DFT results

amorphous HfO2 with 6.7 F per nm², reaction Hf* + 4 F* + 2 Si(CH3)3(OCH3)(g) → Hf vacancy + HfF2(OCH3)2(g) + 2 SiF(CH3)3(g) at a top Hf atom (originally bonded to 5 F and 1 O), 1.19 nm² cell; ωB97M-V//r²SCAN+rVV10 (remark: r2SCAN+rVV10 missed its lab check on which materials etch; one patch of a glass that a learned potential made; the surface is metastable, as it has a lower form); ΔE<sub>rxn</sub> per atom removed (overall reaction): 4.21 eV
a-HfOF<sub>2</sub>, reaction Hf* + 4 F* + HBr(g) → Hf vacancy + HfF3Br(g) + HF(g) at a top Hf atom (originally bonded to 6 F), lateral cell area of 1.39 nm²; HSE06-D3(BJ)//r²SCAN+rVV10 (remark: r2SCAN+rVV10 missed its lab check on which materials etch; one site of one small amorphous model); ΔE<sub>rxn</sub> per atom removed (overall reaction): 2.65 eV
amorphous Al2O3 with 7.2 F per nm², reaction Al* + 3 F* + 3 HBr(g) → Al vacancy + AlBr3(g) + 3 HF(g) at a top Al atom (originally bonded to 2 O and 2 F), 1.11 nm² cell; ωB97M-V//r²SCAN+rVV10 (remark: r2SCAN+rVV10 missed its lab check on which materials etch; one patch of a glass that a learned potential made; the surface is metastable, as it has a lower form); ΔE<sub>rxn</sub> per atom removed (overall reaction): 3.81 eV
five-coordinate site of α-AlF<sub>3</sub>(01-12), reaction Al* + 3 F* + 3 HNMe2(g) → Al vacancy + Al(NMe2)3(g) + 3 HF(g) at a top Al atom (originally bonded to 5 F), lateral cell area of 1.92 nm²; r²SCAN+rVV10 (remark: this method missed its lab check on which materials etch); ΔE<sub>rxn</sub> per atom removed (overall reaction): 8.87 eV